La2InO2 [I4/mmm] by r²SCAN → maximum magnetic moment on an individual atom 0.65 μ_B, saturation magnetization 0.00 T, energy change from FM to the most stable non-FM ordering -32 meV per magnetic atom